Simulation summary

With r2SCAN, we obtain for Co4Ni2Rh3 (C2/m, no. 12) a N_3d(E_F) of Co in states/(eV·Co atom) of 0.93, a N_3d(E_F) of Ni in states/(eV·Ni atom) of 0.81 and a N_4d(E_F) of Rh in states/(eV·Rh atom) of 0.85.